Calculated properties

crystal, system, theory, remark, result
amorphous Ga2O3, "O atom (bonded to 3 Ga; 2.66 Å from the defect) at an O vacancy holding two H (charge 0; as two H on metals; the missing O was bonded to 3 Ga; nearest metals Ga at 1.7 Å, Ga at 1.9 Å, Ga at 2.1 Å, Ga at 2.9 Å and Ga at 3.2 Å)", LAK on r2SCAN geometries, such values missed their lab check; a learned potential made the glass, electric quadrupole coupling constant C_Q of the O-17 nucleus 3.71 MHz
gas-phase dissociative ionization e⁻ + In(C5Me5)Me → In(C5Me5) + CH3⁺ + 2 e⁻, -, PBE0-D3(BJ)//ωB97X-D3(BJ), not checked against measurements, minimum energy thermochemically required for the reaction at 0 K 10.33 eV